Computed values

HSE06 run on NiGaAs [F-43m, cubic] (remark: doubtful: it includes the strain energy of another functional's geometry) finished: energy of formation = -0.33 eV/atom
rVV10 run on TlGa3O4Cl4 [Fmm2, orthorhombic] finished: energy of formation = -1.40 eV/atom
r2SCAN run on Cs4KH5 [R-3m, rhombohedral] finished: energy of formation = -0.26 eV/atom
PET-OMAD-S (machine-learned potential) run on MoW3Se12 [R-3] finished: energy of formation = -0.18 eV/atom
PBEsol run on InAuNiSn [P3m1, trigonal] finished: energy of formation = -0.24 eV/atom
r2SCAN run on Cd5PbSSe5 [R3, rhombohedral] finished: energy of formation = -0.69 eV/atom
PBEsol run on Ta6CN2 [P-31m, trigonal] finished: energy of formation = -0.92 eV/atom
PBEsol run on YMoC2 [P63/mmc] finished: energy of formation = -0.28 eV/atom
r²SCAN+rVV10 run on HfNbMo2N4 [P3m1, trigonal] finished: energy of formation = -0.94 eV/atom
LAK run on MgZn5S5Se [Cm] (remark: doubtful: it includes the strain energy of another functional's geometry) finished: energy of formation = -1.16 eV/atom
LAK run on Th4N4Br3Cl [I4mm, tetragonal] (remark: doubtful: it includes the strain energy of another functional's geometry) finished: energy of formation = -2.41 eV/atom
HSE06 run on Ge4SSe2Te [R3m, rhombohedral] (remark: doubtful: it includes the strain energy of another functional's geometry) finished: energy of formation = -0.12 eV/atom
MACE-MPA-0 (machine-learned potential) run on SnWS4 [P-6m2, hexagonal] (remark: doubtful: it includes the strain energy of another functional's geometry) finished: energy of formation = -0.34 eV/atom
r²SCAN+SOC run on SrIr2B2 [Fddd, orthorhombic] finished: energy of formation = -0.71 eV/atom
LDA run on CsRbCaF4 [I4mm] finished: energy of formation = -3.43 eV/atom
vdW-DF3-opt2 run on Zr2AuCu [P4/mmm, tetragonal] (remark: doubtful: it includes the strain energy of another functional's geometry) finished: energy of formation = -0.33 eV/atom
PBEsol run on MgLa2TiO6 [C2/m, monoclinic] finished: energy of formation = -3.39 eV/atom
HSE06 run on Zr3STe5 [P3m1] (remark: doubtful: it includes the strain energy of another functional's geometry) finished: energy of formation = -1.16 eV/atom
MS-PBEl run on Ni2CuAl2 [P3m1] finished: energy of formation = -0.38 eV/atom
rev-vdW-DF2 run on K6Cu2IBr3 [C2, monoclinic] (remark: doubtful: it includes the strain energy of another functional's geometry) finished: energy of formation = -1.11 eV/atom
MACE-MPA-0 (machine-learned potential) run on Cs2PdH4 [P42/mnm] finished: energy of formation = -0.35 eV/atom
SevenNet-0+D3(BJ) (machine-learned potential) run on Sr5CaGeO8 [Immm] finished: energy of formation = -2.69 eV/atom
r2SCAN run on LaCuC2 [Amm2, orthorhombic] finished: energy of formation = -0.12 eV/atom
PET-MAD-S 1.6 (machine-learned potential) run on FrTlInCl3 [Cmmm] finished: energy of formation = -1.41 eV/atom
PBEsol run on TlSnGaF6 [P3, trigonal] finished: energy of formation = -2.31 eV/atom
PBEsol run on HfWZr2C4 [Pmmm] finished: energy of formation = -0.70 eV/atom
LDA run on Hf6CuAg5 [Cmm2, orthorhombic] (remark: doubtful: it includes the strain energy of another functional's geometry) finished: energy of formation = -0.12 eV/atom
LAK run on SrSn3Te3Se [Amm2, orthorhombic] (remark: doubtful: it includes the strain energy of another functional's geometry) finished: energy of formation = -0.60 eV/atom
MACE-MPA-0 (machine-learned potential) run on Mo2Co3Ag [P-6m2, hexagonal] finished: energy of formation = 0.27 eV/atom
HSE06 run on Ge4Sn [R3m, rhombohedral] finished: energy of formation = 0.05 eV/atom
HSE06 run on Cd2Zn3O5 [Cm, monoclinic] finished: energy of formation = -1.31 eV/atom
HSE06 run on Lu3Pd6Ag2Au [C2/m, monoclinic] finished: energy of formation = -0.91 eV/atom